r²SCAN run on NaAg3O4 (space group Pm-3n) finished: net magnetic moment μ = 0.00 μ_B/atom
r2SCAN+rVV10 run on tetragonal Na3Ba2Ir6B6 (space group I4/mmm, no. 139) finished: net magnetic moment μ = 0.00 μ_B/atom
r²SCAN run on triclinic SrPbAl4O2(BO3)4 (space group P-1, no. 2) finished: net magnetic moment μ = 0.00 μ_B/atom
r²SCAN run on tetragonal AlSF (space group P4_2/mmc, no. 131) finished: net magnetic moment μ = 0.00 μ_B/atom